First-principles data

1. BaPdSn$_2$ (C2/c): DFT (PBEsol) density of states within about 0.2 eV of the Fermi energy 0.575 states/eV per atom, ΔE (vs. Cmcm phase) 82.68 meV atom⁻¹
2. Au$_2$CoSn (P4/mmm): AM05+SOC density of states within about 0.2 eV of the Fermi energy 1.278 states/eV per atom, highest spin magnetic moment among all atomic sites 1.553 μ_B, maximum absolute local orbital moment 0.210 μ_B
3. V$_6$Cu$_3$Ag (Amm2): vdW-DF2 density of states within about 0.2 eV of the Fermi energy 0.813 states/eV per atom
4. La$_4$RuAg$_2$ (C2/m), under 6 GPa: optB88-vdW density of states within about 0.2 eV of the Fermi energy 0.792 states/eV per atom
5. Y$_2$SnC (P6$_3$/mmc), -2.4% [11$\bar{2}$0] uniaxial strain: hybrid DFT (HSE06) density of states within about 0.2 eV of the Fermi energy 0.299 states/eV per atom, E(ε) − E(0) 6.150 meV atom⁻¹, stress along the uniaxial loading direction (positive for tension) -3.567 GPa
6. TaV2Si6 (C222): DFT (r2SCAN) density of states within about 0.2 eV of the Fermi energy 0.444 states/eV per atom
7. Mo$_3$Co$_4$Sn$_2$ (P$\bar{3}$m1), shear strain of +3.38% between the [1$\bar{1}$00] and [0001] directions: AM05 density of states within about 0.2 eV of the Fermi energy 1.237 states/eV per atom, spin polarization near the Fermi level -30.01 %, highest spin magnetic moment among all atomic sites 1.332 μ_B
8. Lu$_2$AlSi$_2$ (Immm): HSEsol+SOC density of states within about 0.2 eV of the Fermi energy 0.367 states/eV per atom
9. TiSe (Pnma): hybrid DFT (HSE06) density of states within about 0.2 eV of the Fermi energy 0.273 states/eV per atom
10. FeIr4Zn2Sn (P4/mmm): PBEsol+SOC density of states within about 0.2 eV of the Fermi energy 0.270 states/eV per atom, highest spin magnetic moment among all atomic sites 3.136 μ_B, maximum absolute local orbital moment 0.083 μ_B
11. Co2PtAl3 (P3m1): TPSS density of states within about 0.2 eV of the Fermi energy 0.725 states/eV per atom, spin polarization near the Fermi level -45.59 %, highest spin magnetic moment among all atomic sites 1.961 μ_B
12. TaPt3 (Fm-3m): DFT (r2SCAN) density of states within about 0.2 eV of the Fermi energy 0.740 states/eV per atom, average electron speed at the Fermi level 4.795 10⁵ m/s
13. ordered Zr$_3$Hg$_{0.5}$Zn$_{0.5}$ (Pm$\bar{3}$): DFT (PBEsol) density of states within about 0.2 eV of the Fermi energy 0.850 states/eV per atom
14. gadolinium trihydride (GdH$_3$) (P6$_3$/mmc), +2% (0001) biaxial strain, out-of-plane dimension fixed: hybrid DFT (HSE06) density of states within about 0.2 eV of the Fermi energy 0.013 states/eV per atom, highest spin magnetic moment among all atomic sites 6.864 μ_B
15. ordered Hf$_{0.5}$Ti$_{0.5}$SeTe (P$\bar{3}$m1): HSE06+D3(BJ) (remark: doubtful) density of states within about 0.2 eV of the Fermi energy 0.281 states/eV per atom
16. Y$_2$TiPd$_6$ (P6/mmm): HISS (remark: doubtful) density of states within about 0.2 eV of the Fermi energy 0.427 states/eV per atom, highest spin magnetic moment among all atomic sites 1.112 μ_B